Computed values

[r2SCAN + T-matrix and Boltzmann transport] 4H-SiC, substitutional yttrium on the carbon site, 4H, C(k) site, q = +2, 1 unpaired e⁻, off-center Y, no phonon-carrier scattering, n_def = 1×10²⁰ cm⁻³ (remark: this method missed its lab check on dopants that give free carriers; the defect's scattering is probably a little low; leaves out scattering by the defect's spin or reorientation): mean phonon relaxation rate due to defect scattering at 2 THz = 2.6 ns⁻¹, mean phonon relaxation rate due to defect scattering at 3 THz = 240 ns⁻¹, mean phonon relaxation rate due to defect scattering at 4 THz = 160 ns⁻¹, mean phonon relaxation rate due to defect scattering at 6 THz = 190 ns⁻¹, mean phonon relaxation rate due to defect scattering at 8 THz = 240 ns⁻¹, mean phonon relaxation rate due to defect scattering at 12 THz = 240 ns⁻¹